First-principles data

- monoclinic InAgMg<sub>2</sub>S<sub>4</sub> (space group Cm), neutral Ag self-interstitial (Ag<sub>i</sub>), supercell size: 32 atoms: r2SCAN meta-GGA largest displacement of a host atom 1.782 angstrom
- Ga3Al2N3P2 (space group R3m), (11-20) surface, 5.1 Å film: EV93 VBM depth below vacuum 4.80 eV
- rhombohedral Ba<sub>2</sub>NCl (space group R-3m): HSE06 hybrid DFT calculated largest energy gap near the Fermi level 1.960 eV, calculated HOMO-LUMO energy gap ΔE<sub>HL</sub> 1.960 eV
- trigonal GaRaAs (space group P3m1): PET-MAD-S 1.6 (machine-learned potential) modulus of rigidity (Hill average) 12.56 GPa, E<sub>VRH</sub> 34.04 GPa, C<sub>11</sub> 52.43 GPa, C<sub>12</sub> 24.85 GPa, C<sub>13</sub> 37.06 GPa, C<sub>33</sub> 52.99 GPa